First-principles data

## orthorhombic TiGeTe4 (Cmc2_1, No. 36)
HSE06 results
calculated band gap: 0.62 eV

## orthorhombic ZrRhGe (Pnma, No. 62)
r2SCAN+rVV10 results
calculated band gap: 0.00 eV

## tetragonal Mg2CdZnS4 (I-42m, No. 121)
G0W0 with spin-orbit coupling results
calculated band gap: 4.10 eV

## tetragonal BeCdGe2P4 (I-4, No. 82)
DD-r2SCANH with spin-orbit coupling results
calculated band gap: 1.69 eV

## monoclinic ordered Sr0.5Ca0.5O2 (C2, No. 5)
HSE06 results
calculated band gap: 5.08 eV

## cubic PtSnTe (P2_13, No. 198), start: HSE06
GW (G0W0@HSE06) results
calculated band gap: 0.39 eV

## orthorhombic lead monoxide (PbO) (Cmcm, No. 63)
HSE06 results
calculated band gap: 2.12 eV
expt.: PbO (phase not stated): band gap = 2.8 eV

## tetragonal lead(II,IV) oxide (Pb3O4) (P4_2/mbc, No. 135)
r2SCAN+rVV10 results
calculated band gap: 1.51 eV
expt.: band gap = 2.1 eV (diffuse reflectance spectroscopy)

## monoclinic Sr16ErSc15O40 (Cm, No. 8)
HSE06 results
remark: 4f levels left out
calculated band gap: 5.34 eV

## tetragonal BaAgIn2Sn (I4mm, No. 107)
r²SCAN results
calculated band gap: 0.00 eV

## ErBi2O4Cl (P4/mmm)
HSE06 results
remark: 4f levels left out
calculated band gap: 2.46 eV

## rhombohedral sodium indate (NaInO2) (R-3m, No. 166)
HSE06 results
calculated band gap: 3.59 eV
expt.: band gap = 3.9 eV (powder)

## orthorhombic CsTbMgTe3 (Cmcm, No. 63)
HSE06 results
remark: 4f levels left out
calculated band gap: 2.43 eV

## triclinic MnFeTi2O6 (P1, No. 1)
r²SCAN results
calculated band gap: 0.76 eV

## monoclinic Cd11Pd(CN2)12 (C2/m, No. 12)
B3LYP results
calculated band gap: 2.28 eV

## Be16GeSi15As32 (I-4)
r2SCANh results
calculated band gap: 1.78 eV

## Dy2Zr2O7 (Fd-3m)
r²SCAN results
remark: 4f levels left out
calculated band gap: 3.30 eV

## KNaS2 (P-62m)
r2SCAN+rVV10 results
calculated band gap: 1.44 eV

## CsHgSbSe3 (Cmc21)
HSE06 results
calculated band gap: 1.62 eV
expt.: CsHgSbSe3 (orthorhombic): band gap = 1.65 eV

## monoclinic SrZrGeO5 (C2/c, No. 15)
HSE06 results
calculated band gap: 5.50 eV

## monoclinic Zr8CN2 (C2/m, No. 12)
HSE06 results
calculated band gap: 0.00 eV

## orthorhombic BiSc3Te2 (Immm, No. 71)
HSE06 results
calculated band gap: 0.00 eV

## monoclinic PHSF2 (P2_1/c, No. 14)
HSE06 results
calculated band gap: 5.62 eV

## tetragonal K2TcBr4Cl2 (I4/mmm, No. 139)
r2SCAN+rVV10 results
calculated band gap: 1.81 eV

## tetragonal LaCoB (P4/nmm, No. 129)
r²SCAN results
calculated band gap: 0.00 eV

## monoclinic XeTe2O2F10 (P2_1/c, No. 14)
G0W0 with spin-orbit coupling results
calculated band gap: 6.20 eV

## trigonal ScGeO3 (P-31m, No. 162)
HSE06 results
calculated band gap: 4.31 eV

## rhombohedral HgP (R-3m, No. 166)
rev-vdW-DF2 results
calculated band gap: 0.37 eV

## Ba2SiTe4 (P21/m)
HSE06 with spin-orbit coupling results
calculated band gap: 1.60 eV

## CrCu3Si8P12 (P1)
HSEsol results
calculated band gap: 0.58 eV

## monoclinic Y4C7 (P2_1/c, No. 14)
r2SCAN+rVV10 results
calculated band gap: 0.00 eV

## Sr4BiV6MoO22 (P1)
r²SCAN results
calculated band gap: 1.13 eV